According to PET-MAD-S 1.6 (machine-learned potential), In2TeS (Pmn2_1) (remark: doubtful: it relaxed to a cell whose proportions differ from the given one's by over 8%) has a transverse speed of sound in a polycrystal of 1.724 km/s and an elastic Debye temperature of 184.4 K. At the r2SCAN level, Zn2SnGe2O8 (C2/m) shows a formation energy of -1.7 eV per atom. At the r2SCAN level, Sr4Bi2O (I4mm) (remark: without LO-TO splitting) shows a highest zone-center phonon of 275 cm⁻¹. At the rev-vdW-DF2 level, TiTaCN (P31m) (on the lattice of VTaCN) shows a theoretical band gap of 0.0 eV. According to r2SCAN+D3(BJ), Ca5VO6 (C2/m) (+2% uniaxial strain along [010], other dimensions held) (remark: not the ground state) has a largest spin moment on one atom of 2.425 μB. At the r2SCAN+D3(BJ) level, ZrSn3S8 (R-3m) (on the lattice of ZrSn3Se8) shows a mean distance to the nearest neighbour of 2.613 Å and a mean distance from the S site to its 3 nearest neighbours of 2.616 Å. At the EAM (force field) level, TaPt5 (Cmmm) (at 8 GPa) (remark: without LO-TO splitting) shows a highest zone-center phonon of 172 cm⁻¹. At the PBEsol level, Ag2CdGeS4 (I-42m) (+2% uniaxial strain along [100]) shows an energy relative to the unstrained cell of 0.841 meV/atom and a uniaxial stress, positive in tension of 0.619 GPa.